DFT results

## LiAuIn2Te4 [I-42m]
r²SCAN+rVV10 results
⟨q_Bader⟩(Li): 0.87 e
⟨q_Bader⟩(Au): -0.24 e
⟨q_Bader⟩(In): 0.83 e
⟨q_Bader⟩(Te): -0.57 e

## tetragonal LaAuBi2 [P4/nmm]
r²SCAN+rVV10 results
bulk elastic modulus: 66 GPa